Calculated properties

Crystal  Symmetry  Case  Theory  Result
(210) cubic IrCuBe2 surface  Fm-3m, no. 225  -  DFT-r2SCAN  specific surface energy 2.2 J/m²
cubic Cr3Te4  I-43m, no. 217  -  DFT-r2SCAN  mass per unit volume 6.16 g cm⁻³; ΔE vs. competing phases 59 meV/atom; cohesive energy (E_coh) 3.19 eV per atom; N(E_F) 0.26 per eV per atom
rhombohedral PbMg3Ti4O12  R-3, no. 148  -  DFT-r2SCAN  shear modulus μ 40 GPa; E-modulus 97 GPa
Th2C  R-3m  (10-17) surface  r2SCAN+rVV10  specific surface energy 1.2 J/m²
NiP  Pbca  (001) surface, slab: large  learned potential, on a structure that it relaxed and DFT didn't  ΔE_H* (MLFF energy and relaxation, not DFT-relaxed) -0.24 eV; ΔE_S* (MLFF energy and relaxation, not DFT-relaxed) -0.20 eV; adsorption energy of H relative to that of S from a machine-learned potential, on a structure relaxed with that potential rather than DFT -0.04 eV
(100) monoclinic Sr3GaN3 surface  P21/c, no. 14  -  the study of adsorption in HSE06+D4 (starting from r2SCAN+rVV10's structures)  ΔE_O* (HSE06+D4) 0.54 eV; ΔE_S* (HSE06+D4) -1.48 eV; difference in adsorption energies ΔE_ads(O) − ΔE_ads(S) from D4-corrected HSE06 2.02 eV
rhombohedral KZr2NiIr3PdAl2SbAs  R3m, no. 160  -  DFT-r2SCAN  magnetic moment 0.0 μ_B/atom
(10-10) hexagonal Ti2Ta2AlC3 surface  P63mc, no. 186  -  DFT-r2SCAN  work function φ 4.0 eV
(010) orthorhombic Ba3O2Te surface  Cmcm, no. 63  -  RPBE  RPBE adsorption energy of H 1.57 eV
rhombohedral Zr3C2Te  R-3m, no. 166  -  DFT-r2SCAN  volume per atom 18 Å³ per atom
tetragonal La2FeO4  I4/mmm, no. 139  -  DFT-r2SCAN  computed minimum vertical gap between the valence and conduction bands 1.59 eV
rhombohedral Li6Ba2Mg2Ti6O19  R-3, no. 148  -  r2SCAN+U  E_form -3.0 eV per atom
Cs10LiBiCu4Nb4Te20  C2  -  r2SCAN+rVV10  mass per unit volume 5.00 g cm⁻³; ΔE vs. competing phases 39 meV/atom; cohesive energy (E_coh) 3.44 eV per atom
La8(CN2)3N6  P-31m  -  DFT-HSE06  magnetic moment 0.0 μ_B/atom
monoclinic Ta2V3B12  C2/m, no. 12  -  DFT-r2SCAN  volume per atom 8 Å³ per atom
Y3Pt4  R-3  -  MS2  volume per atom 20 Å³ per atom